DFT results

HfWGa6 in C2/m, #12
functional: PBE
calculated band gap: 0.00 eV

ordered Zr0.5Ti0.5Si in P2_1/m, #11
functional: PBEsol
calculated band gap: 0.00 eV